DFT results

DD-r2SCAN + one-dimensional multiphonon theory with HSE06 coupling gives carbon in an interstitial position in monoclinic HfO2 (net spin 1 μB at charge +3 and 0 μB at charge +2, in a metastable form at charge +2) (remark: one charge is never the lowest (negative U); other routes probably dominate; such values missed their lab check badly, and real capture can be far faster) a direct multiphonon capture cross-section at 300 K (electron capture at charge +3) of 7.5e-19 cm².